DFT results

InS [P63/mmc, hexagonal] by PBE0 => computed band-gap energy 2.34 eV [measured: InS (β, orthorhombic, Pnnm): band gap = 2.07 eV (indirect)]